formula, symmetry, system, method, remark, result
Zr₂Au₃, No. 129, -, HSE12s, -, "near-Fermi-level density of states (DOS, window half-width ≈ 0.2 eV) 0.340 states/eV per atom"
MoSi2-type Ti2Pd, I4/mmm, -, MS1, -, "near-Fermi-level density of states (DOS, window half-width ≈ 0.2 eV) 0.577 states/eV per atom; ⟨vF⟩ 4.526 10⁵ m/s"
C15 TaCo₂, -, -, PBEsol, -, "near-Fermi-level density of states (DOS, window half-width ≈ 0.2 eV) 1.400 states/eV per atom; spin polarization near the Fermi level -16.27 %; largest on-site spin moment 0.308 μ_B"
Y2LuAlO, P4/mmm, at 10 GPa, PBEsol, -, "near-Fermi-level density of states (DOS, window half-width ≈ 0.2 eV) 0.492 states/eV per atom"
TiPtSSe₃, No. 6, -, LDA, -, "near-Fermi-level density of states (DOS, window half-width ≈ 0.2 eV) 0.078 states/eV per atom"
WMoPt₂, No. 123, in the WMoRh₂ lattice, LDA, -, "near-Fermi-level density of states (DOS, window half-width ≈ 0.2 eV) 0.961 states/eV per atom"
Ti₂In, No. 63, -1.5% (001) biaxial strain, r2SCAN+SOC, -, "near-Fermi-level density of states (DOS, window half-width ≈ 0.2 eV) 0.812 states/eV per atom; energy relative to the unstrained structure 6.735 meV/atom; mean biaxial stress (tension positive) -4.144 GPa"
SrZn₂, No. 141, -, BLYP, -, "near-Fermi-level density of states (DOS, window half-width ≈ 0.2 eV) 0.766 states/eV per atom"
VCrPt₄, No. 47, -3% axial strain in the [010] direction, PBEsol+SOC, -, "near-Fermi-level density of states (DOS, window half-width ≈ 0.2 eV) 0.892 states/eV per atom; largest on-site spin moment 1.790 μ_B; magnitude of the largest atomic orbital magnetic moment 0.073 μ_B"
VTaP₂, No. 26, -, LDA, -, "near-Fermi-level density of states (DOS, window half-width ≈ 0.2 eV) 0.390 states/eV per atom"
Cu7Si, Fm-3m, -, HSE12s, "doubtful: the k-mesh, or the interpolation on it, may be too coarse", "near-Fermi-level density of states (DOS, window half-width ≈ 0.2 eV) 0.221 states/eV per atom"
SrCu, No. 166, -, r²SCAN, -, "near-Fermi-level density of states (DOS, window half-width ≈ 0.2 eV) 0.538 states/eV per atom; ⟨vF⟩ 5.219 10⁵ m/s"
Sc6O, P-31m, at 1 GPa, r²SCAN, -, "near-Fermi-level density of states (DOS, window half-width ≈ 0.2 eV) 1.419 states/eV per atom"
Ge₂Si₃C₃, No. 6, -, HSE06, -, "near-Fermi-level density of states (DOS, window half-width ≈ 0.2 eV) 0.146 states/eV per atom"
NbMoCN, R3m, at 5 GPa, r²SCAN, -, "near-Fermi-level density of states (DOS, window half-width ≈ 0.2 eV) 0.366 states/eV per atom; ⟨vF⟩ 5.469 10⁵ m/s"
Ti₃Mo₂, No. 166, +1% (0001) biaxial strain, HISS, -, "near-Fermi-level density of states (DOS, window half-width ≈ 0.2 eV) 0.595 states/eV per atom; energy relative to the unstrained structure 4.033 meV/atom; mean biaxial stress (tension positive) 3.684 GPa"
Hf3Si2, P4/mbm, "-3% biaxial strain in the (110) plane, other dimensions held", HSE06, -, "near-Fermi-level density of states (DOS, window half-width ≈ 0.2 eV) 0.517 states/eV per atom; energy relative to the unstrained structure 38.37 meV/atom; mean biaxial stress (tension positive) -12.01 GPa"
A15 V3Ge, Pm-3n, +2.4% uniaxial strain along [110], r2SCAN+rVV10, -, "near-Fermi-level density of states (DOS, window half-width ≈ 0.2 eV) 1.335 states/eV per atom; energy relative to the unstrained structure 3.355 meV/atom; uniaxial tensile stress (negative in compression) 4.056 GPa"
TiAl3-type Pd₃In, No. 139, +1% (110) biaxial strain, r2SCAN+SOC, -, "near-Fermi-level density of states (DOS, window half-width ≈ 0.2 eV) 0.388 states/eV per atom; ⟨vF⟩ 6.803 10⁵ m/s; energy relative to the unstrained structure 2.030 meV/atom; mean biaxial stress (tension positive) 2.030 GPa"
Pt5PdGe2Si, Amm2, -, HSE06, -, "near-Fermi-level density of states (DOS, window half-width ≈ 0.2 eV) 0.164 states/eV per atom"
Sc₂Si₃, No. 44, -, optB88-vdW, -, "near-Fermi-level density of states (DOS, window half-width ≈ 0.2 eV) 0.406 states/eV per atom"
Ir₅Ni, No. 123, +2% (110) biaxial strain, r2SCAN+SOC, -, "near-Fermi-level density of states (DOS, window half-width ≈ 0.2 eV) 1.016 states/eV per atom; energy relative to the unstrained structure 18.76 meV/atom; mean biaxial stress (tension positive) 10.65 GPa"
V₂Pt₃Zn, No. 123, +0.75% axial strain in the [001] direction, HSE06, -, "near-Fermi-level density of states (DOS, window half-width ≈ 0.2 eV) 0.389 states/eV per atom; energy relative to the unstrained structure 0.766 meV/atom; uniaxial tensile stress (negative in compression) 1.985 GPa"
IrPdCuGa, No. 216, under an applied pressure of 2.5 GPa, r²SCAN, -, "near-Fermi-level density of states (DOS, window half-width ≈ 0.2 eV) 0.333 states/eV per atom; ⟨vF⟩ 5.947 10⁵ m/s"
Zr₂InN, No. 160, -, vdW-DF3-opt2, -, "near-Fermi-level density of states (DOS, window half-width ≈ 0.2 eV) 0.459 states/eV per atom; ⟨vF⟩ 3.710 10⁵ m/s"
La2NiN2, I4/mmm, -, TM, -, "near-Fermi-level density of states (DOS, window half-width ≈ 0.2 eV) 0.255 states/eV per atom"
Ba₂SnGe, No. 38, +1.5% (001) biaxial strain, r2SCAN+SOC, -, "near-Fermi-level density of states (DOS, window half-width ≈ 0.2 eV) 0.284 states/eV per atom; ⟨vF⟩ 3.165 10⁵ m/s"
YCoAl₂, No. 63, -, HISS, -, "near-Fermi-level density of states (DOS, window half-width ≈ 0.2 eV) 0.477 states/eV per atom"
HfTiAg, P4/nmm, -, HSE06, -, "near-Fermi-level density of states (DOS, window half-width ≈ 0.2 eV) 0.330 states/eV per atom; modulus of rigidity (Hill average) 61.37 GPa; polycrystalline Young's modulus (Hill) 156.7 GPa; C11 213.3 GPa; C12 48.33 GPa; C13 94.49 GPa"
B2 IrAl, Pm-3m, -1.5% uniaxial strain along [001], revTPSS, -, "near-Fermi-level density of states (DOS, window half-width ≈ 0.2 eV) 0.305 states/eV per atom; ⟨vF⟩ 3.372 10⁵ m/s; energy relative to the unstrained structure 3.223 meV/atom; uniaxial tensile stress (negative in compression) -4.838 GPa"
Ga₃Al₂NSb₄, No. 160, -, HISS, -, "near-Fermi-level density of states (DOS, window half-width ≈ 0.2 eV) 0.077 states/eV per atom"
CoCu₅, No. 65, -, PBEsol, -, "near-Fermi-level density of states (DOS, window half-width ≈ 0.2 eV) 0.846 states/eV per atom; spin polarization near the Fermi level -62.83 %; largest on-site spin moment 1.276 μ_B"